First-principles data

1. cubic Sc2O3 (No. 206), substitutional Al impurity at the Sc site complexed with a substitutional F impurity at the O site (Al_Sc–F_O), charge +1, on the Sc site with 6 O at 2.12 Å, atom: Sc with 5 O at 2.03 to 2.16 Å and 1 F at 2.27 Å, 2.3 Å from the defect: r²SCAN net Bader charge on Sc in the ground state 2.08 e, Bader charge difference Δq of Sc (defective minus pristine crystal) 0.01 e
2. TiB2 (No. 191), vacancy-assisted Sc migration, Ti-site substitutional–vacancy pair, vacancy also on the Ti site: r²SCAN scandium Bader net charge in the minimum-energy state 1.53 e, m_Sc, lowest-energy state 0 μ_B, relaxation volume in the lowest-energy state 2.0 Å³, d_min(Sc-B) in the lowest-energy configuration 2.40 Å, d_min(Sc-Ti) in the lowest-energy configuration 3.03 Å
3. an extra Sc atom in organosilicate glass (SiCOH) with one methyl group to three Si, charge 0, mean over cells' lowest sites: r²SCAN (remark: the glass is a bond-switching model) Sc Bader charge 2.07 e, net spin moment 1 μ_B